Computed values

(010) Li4Ni3Mn3W2O16 surface in Cm by r²SCAN+U (remark: with the H2O split) => adsorption energy E_ads of H2O on a surface metal or metalloid cation -1.63 eV, adsorption energy difference (H2O minus NH3) at a metal or metalloid cation site -0.45 eV